First-principles data

ScBiGa₄Al₂N₈ (Pm) / LDA (remark: doubtful: it includes the strain energy of another functional's geometry) / formation energy referenced to the Ama2 phases of BiGa₂AlN₄ and ScGa₂AlN₄: 14.75 meV atom⁻¹